Computed values

crystal, space group, theory, theoretical band gap [eV]
orthorhombic KRb5F7, "Cmcm, No. 63", DFT (r2SCAN), 0.78
monoclinic CdKCl2F, "P21/m, No. 11", hybrid DFT (HSE06), 5.12